crystal	system	method	remark	defect correlation energy U_eff [eV]
+2 charge state of the peroxide created when holes self-trap in amorphous InGaZnO4	on atoms no more than a few Å from an O site at the VB top that originally had Zn–O bonds of 1.87 and 1.90 Å and one In–O bond of 2.06 Å	DD-PBE0	a learned potential made the glass; not checked against measurements, and a related check on crystals missed; a single hole may be bound too weakly; one site in one model; a lower form of another sort isn't counted	-0.60